First-principles data

r2SCAN+rVV10 gives orthorhombic lanthanum copper oxide a net magnetic moment μ of 0.00 Bohr magnetons per atom.
r2SCAN gives HfTi$_{2}$N (hafnium titanium nitride) in P6$_{3}$/mmc an average volume per atom of 14.7 Å³/atom.